According to PBEsol on r2SCAN geometries, an added Cr atom in hexagonal HfB2 (P6/mmm) (B-site kick-out, with the displaced B kept in the cell) has a μ(Cr) of 0.95 μ_B. At the HSE06-D3(BJ)//r2SCAN+rVV10 level, the reaction Al* + F* + Hhfac(g) → Al(hfac)* + HF(g) at a top Al atom (originally bonded to 6 F) on α-AlF3(01-12) at its sixfold site (1.92 nm² cell) (remark: not checked against measurements) shows a ΔE_uptake of the ligand of -0.94 eV. According to RPBE + defect scattering theory, interstitial N next to a vacancy of Al in Al4Ca (I4/mmm) (vacancy on the 4e Al site, in a hole beside the vacant site) (remark: not checked against measurements; less reliable, as a host atom has left its site) has an isotropic average of the dilute-limit defect resistivity per at.% of 41.4 μΩ cm per at.%. At the hybrid DFT (HSE06) level, S_Si–Sn_Si in Si (charge-state-specific ground-state geometry) shows an ε(+2/+1) − E_VBM at ΔV/V = -1.5% (hydrostatic) of 0.589 eV, an ε(+2/+1) − E_VBM at ΔV/V = +1.5% (hydrostatic) of 0.599 eV, a thermodynamic transition level +2/+1 above the valence band edge for -2% biaxial strain on (001), in the most stable defect orientation of 0.460 eV, a thermodynamic transition level +2/+1 above the valence band edge for +2% biaxial strain on (001), in the most stable defect orientation of 0.405 eV, a CTL (+2/+1) from the valence band edge at -1% strain, [110] uniaxial loading, most favourable orientation of 0.508 eV and a CTL (+2/+1) from the valence band edge at +1% strain, [110] uniaxial loading, most favourable orientation of 0.539 eV. At the DD-PBE0 on HSE06 geometries level, a Cd_Si center in β-Si3N4 (charge -1, spin 1/2, about Cs symmetry, nucleus: Si with 4 N at 1.64 to 1.77 Å, 3.61 Å from the atom with the most spin, mean of 2 alike) (remark: the isotropic part lacks core polarization) shows an A_iso(²⁹Si) of 3.19 MHz and a ²⁹Si anisotropic HFCC A_aniso (A∥ = A_iso + 2A_aniso) of -0.34 MHz. At the PBEsol (partly with r2SCAN force constants) + T-matrix and Boltzmann transport level, Au on Al's site in wurtzite AlN (P63mc) (neutral, 2 unpaired electrons, 1e20 defects/cm³) (remark: the same calculation in r2SCAN missed its lab check; leaves out scattering by the defect's spin or reorientation; rough, as its electronic state depends on the k-points; sensitive to a small gap between the defect's levels) shows a mean phonon-defect scattering rate at 2 THz (force-constant perturbation only) of 17 ns⁻¹, a mean phonon-defect scattering rate at 3 THz (force-constant perturbation only) of 290 ns⁻¹, a mean phonon-defect scattering rate at 4 THz (force-constant perturbation only) of 210 ns⁻¹, a mean phonon-defect scattering rate at 6 THz (force-constant perturbation only) of 150 ns⁻¹, a mean phonon-defect scattering rate at 8 THz (force-constant perturbation only) of 120 ns⁻¹ and a mean phonon-defect scattering rate at 12 THz (force-constant perturbation only) of 100 ns⁻¹. According to harmonic transition-state theory on r2SCAN+rVV10//rev-vdW-DF2, the reaction AlH(CH3)2* → AlH(CH3)* + CH3* on Al/Co-terminated CoAl(110) precovered with 6.6 CO per nm² (0.91 nm² cell) (remark: the same calculation in rev-vdW-DF2 missed its lab check on clean surfaces' barriers; the energy of spin polarization is rev-vdW-DF2's; the layer rearranges into a higher form than its reference, and a lower one may exist; the slab's lower magnetic state isn't used) has a log10 of the forward rate constant in s⁻¹ at 200 °C of 3.3, a log10 of the forward rate constant in s⁻¹ at 300 °C of 4.8, a log10 of the forward rate constant in s⁻¹ at 400 °C of 5.8, a 300 °C reverse rate constant per site at unit coverages, log10(k/s⁻¹) of -0.3 and a log10 of the reactive sticking coefficient at 300 °C, neglecting site blocking by the layer of 0.0. According to transition-state theory with Eckart tunneling on r2SCAN-D4//ωB97X-D3(BJ), the gas-phase abstraction Rh(EtCp)(cod) + CH3 → Rh(cyclo[CH2CH2CHCHCH2CHCHCH])(EtCp) + CH4 (cod: 1,5-cyclooctadiene) (remark: not checked against measurements) has a log10 rate constant (cm3 molecule-1 s-1, 100 °C, high-P limit) of -15.1, a log10 rate constant (cm3 molecule-1 s-1, 200 °C, high-P limit) of -14.8, a log10 rate constant (cm3 molecule-1 s-1, 300 °C, high-P limit) of -14.5 and a log10 rate constant (cm3 molecule-1 s-1, 400 °C, high-P limit) of -14.3. According to DFT (r2SCAN), C_O–W_In in bixbyite In2O3 (+1 charge state, on the indium site with 6 oxygen neighbors between 2.13 and 2.23 Å) (remark: such values missed their lab check) has an O 1s EB(defective) − EB(pristine) in the initial-state picture for an atom 3.6 Å from the defect centre of 0.27 eV, an initial-state O 1s core-level shift (CLS) in binding energy vs. pristine bulk, mean over 3 atoms 3.7 Å from the defect centre of 0.24 eV, an O 1s EB(defective) − EB(pristine) in the initial-state picture for an atom 3.8 Å from the defect centre of 0.08 eV and an O 1s EB(defective) − EB(pristine) in the initial-state picture for an atom 4.8 Å from the defect centre of 0.48 eV. According to DFT (r2SCAN), three-coordinate As bonded to three Si atoms in place of a dangling-bond C near the boundary between SiO2 and the ±(0001) faces of 4H-SiC (0.9 Å deep in 4H-SiC, interface 2, C-face (000-1) 4H-SiC/SiO2) (remark: one site in one model; shallow levels aren't counted) has a thermodynamically stable charge state over the entire 4H-SiC band gap of 0.00 e. According to DFT (PBEsol), polar orthorhombic (Pca21) Hf0.5Zr0.5O2 with Ho on 12.5% of the cation sites and compensating vacancies on 3.12% of the O sites (stress-free, one quasi-random Hf14Zr14Ho4O62 cell, single domain, axis 1 the long one and 3 along the polarization as counted from fluorite) (remark: not checked against measurements; functionals disagree widely) has a piezoelectric stress constant e33 of -0.63 C m⁻². At the r2SCAN+rVV10 level, AlN in the flat-layer P6_3/mmc-type hexagonal structure (planarity imposed), with Zn on 16.7% and Si on 16.7% of cation sites (lattice-matched in plane to wurtzite (0001), biaxially strained by 0%, one SQS supercell (Al32Zn8Si8N48)) shows an effective coordination number of N of 3.3 and a mean N bond length of 1.803 Å. According to HISS, a Pt_Al center in sapphire (Al2O3) (spin state with total moment 2 μB for defect charge -1 and 1 μB for defect charge -2) (remark: one charge is never the lowest (negative U); such values missed their lab check) has a PL band width W(0 K) for electron capture by the -1 state of 0.58 eV and an emission FWHM at 0 K for hole capture in charge state -2 of 0.61 eV. At the hybrid DFT (HSE06) level, Mg on Si's site next to S on O's site in alpha-quartz SiO2 (P3221) (charge +1, spin 1/2, about C1 symmetry, nucleus: O with 1 Si at 1.57 Å and 1 Mg at 1.84 Å, 3.06 Å from the atom with the most spin) (remark: this charge is never the stable one) shows a ¹⁷O isotropic hyperfine coupling constant of -4.28 MHz, a ¹⁷O anisotropic HFCC A_aniso (A∥ = A_iso + 2A_aniso) of -1.43 MHz, a quadrupolar coupling constant χ of oxygen-17 of -2.60 MHz, a nuclear quadrupole coupling asymmetry η of 0.56, a Voronoi spin population of the atom of 0.009 electrons and an integrated s spin density inside the atomic PAW sphere of 0.001 electrons. At the B3LYP-D4/C-PCM with no outer waters level, the monocation [Mn(C3H2O4)(H2O)4]⁺ in water solution (octahedral, quintet, ligand bound by 2 carboxyl O; ligand, in any protonation state: malonate) shows a harmonic frequency of the highest-energy normal mode of 3827 cm⁻¹. According to PBEsol on HSE06 geometries, As on N's site next to Fe on Ga's site in wurtzite GaN (P63mc) (charge +1, spin 2, about C3v symmetry, nucleus: Ga with 4 N at 1.92 to 1.98 Å, 2.85 Å from the atom with the most spin, mean of 3 alike) (remark: may be spin-contaminated; the sign means little, as η is near 1) has a ⁶⁹Ga quadrupolar coupling constant CQ of 13.9 MHz.